[optB88-vdW] tetragonal Cu₄Mo (I4/mmm) (remark: doubtful: it includes the strain energy of another functional's geometry): formation energy per atom = 0.10 eV/atom
[PBEsol] trigonal Ag₅O₃Zr (P31m): formation energy per atom = -0.79 eV/atom
[SOGGA] rhombohedral Ni₃Pt (R3̄m): formation energy per atom = 0.04 eV/atom
[rev-vdW-DF2] trigonal SSe₅Ti₃ (P3m1) (remark: doubtful: it includes the strain energy of another functional's geometry): formation energy per atom = -1.22 eV/atom
[r²SCAN] tetragonal Au₂CdSnTe₄ (I4̄2m): formation energy per atom = -0.20 eV/atom
[r²SCAN] hexagonal AgAlCu₂ (P6̄m2): formation energy per atom = -0.03 eV/atom
[LAK] Ga4N3P (Pm) (remark: doubtful: it includes the strain energy of another functional's geometry): formation energy per atom = -0.45 eV/atom
[PBEsol] tetragonal Ba₂O₆TaTi (P4/mmm): formation energy per atom = -3.18 eV/atom
[PET-OMat-S (machine-learned potential)] orthorhombic Ca₃Lu₂Ni₆Y (Cmmm): formation energy per atom = -0.25 eV/atom
[optB88-vdW] trigonal Mo₂S₂Se₄Ta (P3m1) (remark: doubtful: it includes the strain energy of another functional's geometry): formation energy per atom = -0.68 eV/atom
[r²SCAN] Y2SSe2 (Immm): formation energy per atom = -2.26 eV/atom
[r²SCAN] cubic perovskite cesium magnesium chloride: formation energy per atom = -2.24 eV/atom
[MACE-MPA-0+D3(BJ) (machine-learned potential)] YScGe2O7 (C2): formation energy per atom = -2.80 eV/atom
[SevenNet-0 (machine-learned potential)] tetragonal InY₃Zn₂ (P4/mmm): formation energy per atom = -0.43 eV/atom
[PET-MAD-S 1.6+D3(BJ) (machine-learned potential)] monoclinic As₂GeMg₂P₂Pb (C2): formation energy per atom = -0.28 eV/atom
[WC] orthorhombic Al₃N₂P (Imm2) (remark: doubtful: it includes the strain energy of another functional's geometry): formation energy per atom = -0.99 eV/atom